DFT results

We ran ωB97M-V/SMD//B3LYP-D4 on the third transition state in the aqueous cleavage of the Hf-O bond of Hf(OH)3-OHf(OH)3 (a cluster model of HfO2) by HF2⁻ (3 further explicit waters, etchant at 1 mol/L, a path on which the metal first binds the new group; at this point: Hf-O breaks) and found that its Hf-O Wiberg bond order (bond to the leaving group) is 0.07, its intrinsic atomic orbital charge on the central Hf is 1.83 e and its intrinsic atomic orbital charge on the leaving O is -0.86 e.